Simulation summary

| compound | symmetry | system | method | remark | calculated bandgap energy [eV] | measured |
|---|---|---|---|---|---|---|
| CrFe2Pd8(001) | C2/m, #12 | 11.6 Å thick film | rMS-RPBEl | not the ground state | 0.0 | - |
| HfGe2 | - | (100) film, about 8 Å thick, with Sn for the outermost Ge | optB88-vdW | - | 0.0 | - |
| BaIrPtS5O | P1 | - | LDA | - | 0.0 | - |
| CaIn4MgNi2(010) | Amm2, #38 | 8.4 Å thick film | HSE06 | - | 0.0 | - |
| InO3Sb | R3m, #160 | - | LDA | - | 2.7 | - |
| BaAuAl2Ge | I4mm | - | HSE06 | - | 0.0 | - |
| InSn2Te4 | I-42d | (110) surface, 11.1 Å film | HSE06 | - | 0.0 | - |
| In3Cu2Co2Sb3 | P3m1 | (11-20) surface, 8.3 Å film | r²SCAN | - | 0.0 | - |
| NiAs-type barium monoxide(11-20) | - | 7.5 Å thick film | HSE06 | - | 1.9 | bulk BaO (Fm-3m): band gap = 3.9 eV |
| SrTe4Y2 | Cmcm, #63 | - | HSE06 | - | 1.1 | - |
| GaLa2Ni2(100) | C2/c, #15 | 13.6 Å thick film | r²SCAN | - | 0.0 | - |
| MoSe6TaW | Cm, #8 | 2D sheet, thickness 1 layer | r2SCAN+D3(BJ) | - | 0.0 | - |
| AlF6Lu | Fm-3m, #225 | - | HSE06 | - | 9.4 | - |
| Ag2AuSn | Cmcm | - | PBEsol | - | 0.0 | - |
| F6RhSr | R-3m, #166 | - | r2SCAN+D3(BJ) | doubtful: the run may have ended in a false, metastable or unconverged electronic or spin state | 0.0 | - |
| Ga6LaNiPt3 | P-6m2, #187 | - | LDA | - | 0.0 | - |